Simulation summary

Formula; Space group; Case; Functional; Remark; Result
dissociation of SiI3N(C(CH3)(NCH(CH3)2))(CH(CH3)2)* into iPr-amd* and SiI3* on Si-terminated NiSi2(111); -; iPr-amd: N,N'-diisopropylacetamidinate; RPBE//rev-vdW-DF2; -; energy of the transition state relative to the gas-phase reactant 2.72 eV
elementary step CH* -> C* + H* on the Pt(111) surface; -; -; RPBE//rev-vdW-DF2; -; activation barrier from the adsorbed reactant 1.36 eV
[MoOF3(OH)(H2O)]⁰(aq); -; octahedral, singlet; B3LYP-D4/C-PCM with 12 explicit outer waters; a species often fell apart among outer waters; "mean bond length from Mo to F 1.904 Å; mean bond length from Mo to oxo 1.674 Å; mean bond length from Mo to hydroxide 1.825 Å; mean bond length from Mo to water 2.314 Å; number of hydrogen bonds donated to the outer waters 3; number of hydrogen bonds accepted from the outer waters 2"
thermal ALD of TiSi2 on Si-terminated C54-TiSi2(111) from Ti(N(CH3)2)2Cl2, then SiH3Cl; -; doses: 10 Pa for 2 s then 100 Pa for 10 s, with 5 s purges; a mean-field microkinetic model on optB88-vdW//rev-vdW-DF2 (worse than guessing on published processes); "this model missed its lab check; growth from the precursor alone may be false; the model has no sink for the precursor's carbon, so any that stays limits growth; some by-products' volatility is assumed; saturation is unsure, as dense layers rebuild the surface; no growth of TiSi2, with solid SiC favoured; that may be false, as this functional puts deposition too far uphill"; "net Si growth per cycle (100 °C) 0.00 atoms/nm²; net Ti growth per cycle (100 °C) 0.00 atoms/nm²; net Si growth per cycle (200 °C) 0.00 atoms/nm²; net Ti growth per cycle (200 °C) 0.00 atoms/nm²"
amorphous Ga-Zn oxide (Ga:Zn = 1:5); -; "O atom (bonded to 4 Zn; 2.76 Å from the defect) at interstitial H (charge -1; as H on metal; nearest metals Zn at 1.6 Å, Zn at 1.7 Å, Zn at 2.2 Å, Zn at 2.8 Å and Zn at 3.2 Å)"; r²SCAN; "not checked against measurements; a learned potential made the glass; usually not the lowest form at this charge; includes a lasting rearrangement of the glass; without the cell's charged background, about 0.2 eV higher per unit of positive charge; with the core hole its sign may differ"; "initial-state O 1s binding-energy shift (relative to its element's mean in the defect-free film) -0.43 eV; initial-state O 1s binding-energy shift (relative to the same atom without the defect) -0.11 eV"
OH-terminated amorphous Al2O3 (7.2 OH nm⁻²); -; "reaction [C5H7O2]* + WCl5 → Cl* + [C5H7O2]WCl4* at a full inhibitor layer of acetylacetone (enol) (bound by Hacac + OH* → C5H7O2* + H2O; 3.6 per nm²), less one molecule per cell,, 1.11 nm² cell"; optB88-vdW//r2SCAN+rVV10; "not checked against measurements; a surface atom is drawn up, over an unknown barrier; from a constrained structure, not a true saddle; one patch of a glass that a learned potential made; the slab has a lower form"; "transition-state energy (relative to the separated reactants) -0.90 eV; activation barrier (from the adsorbed state) 0.37 eV"
SiMe4 adsorbed on amorphous Si3N4 with 4.3 NH2 and 4.3 NH per nm²; -; coverage 0.86 per nm², intact; r2SCAN+rVV10; "not checked against measurements; one small patch, and a learned potential made the glass; the surface is metastable, as it has a lower form"; adsorption energy (negative if bound) -0.46 eV
bare Cu(111); -; reaction CF3C2H4SH → C3H4F3S* + H* (by S-H scission), 0.88 nm² cell, gas at 10 Pa; transition-state theory on r2SCAN+rVV10; this method missed its lab check on sticking probabilities; "Arrhenius activation energy of the reaction from the adsorbed state (250 °C) 0.28 eV; log10 of the prefactor of the reaction from the adsorbed state in s⁻¹ (250 °C) 13.0; log10 of the rate constant of the reaction from the adsorbed state in s⁻¹ (250 °C) 10.3; log10 of the reverse rate constant in s⁻¹ (250 °C) 2.5; log10 of the reaction probability per collision (250 °C) 0.0"
Ga5 Pd13; #12; r2SCAN structure, axes b < c < a; LAK; -; product ρλ of resistivity and mean free path (constant mean free path, from the conductivity's mean over directions) 21.0 ×10⁻¹⁶ Ω m²
gas-phase ligand-exchange reaction Si(CH3)4 + Si2H6 → SiH(CH3)3 + CH3SiH2SiH3; -; -; ωB97X-D3(BJ); -; "Si-C distance (reacting bond in the first reactant) 1.88 Å; Si-C Mayer bond order (reacting bond in the first reactant) 1.12; Hirshfeld charge on the Si in the first reactant 0.39 e; Si-H distance (reacting bond in the second reactant) 1.49 Å; Si-H Mayer bond order (reacting bond in the second reactant) 0.95; Hirshfeld charge on the Si at the reaction site in the second reactant 0.2 e"
dissociation of adsorbed CH3NH into CH2NH* and H* on Si-terminated t-WSi2(112) (tetragonal); -; -; rev-vdW-DF2; not checked against measurements; reaction energy (each species adsorbed separately) 0.21 eV
180° domain wall on the (110) plane in tetragonal KNbO3; -; at -3% biaxial strain across the polar axis; HSE06 on r2SCAN+rVV10 geometries; "not checked against measurements; the path didn't fully converge; may not be converged with the cell's length"; barrier for the whole wall to move one step 256.6 mJ/m²
amorphous HfO2 with 6.7 OH per nm²; -; "HfI4 adsorbed on a full inhibitor layer of bis(dimethylamino)dimethylsilane (bound by SiMe2(NMe2)2 + H* → SiC4H12N* + C2H7N; 1.7 per nm²), 1.19 nm² cell"; ωB97M-V//r2SCAN+rVV10; "not checked against measurements; one patch of a glass that a learned potential made"; molecular adsorption energy (negative if bound) -0.74 eV
alpha-Ga2O3; -; substitutional Mg impurity at the Ga site, charge -1, no free-carrier scattering, 1e20 defects/cm³, 300 K, relaxation-time approximation; r2SCAN + T-matrix and Boltzmann transport; "this method missed its lab check on dopants that give free carriers; the defect's scattering is probably a little low"; "phonon frequency (below which 50% of the heat is carried) 2.6 THz; phonon mean free path (below which 50% of the heat is carried) 70 nm"
H-covered Si(001)-2×1; -; "reaction SnCl4(g) + H* → SnCl3* + HCl(g) (exchange with a surface group; the two bonds swap partners) at a surface Ge atom next to Si, 2.36 nm² cell"; r2SCAN+rVV10; -; length of the new Sn-Ge bond in the product 2.61 Å
Te1 Zn1; -; Cr at an interstitial site; r2SCAN+rVV10; the guest may have taken a host atom's site; distance from the Cr atom to its nearest neighbour, Zn (charge 0) 2.49 Å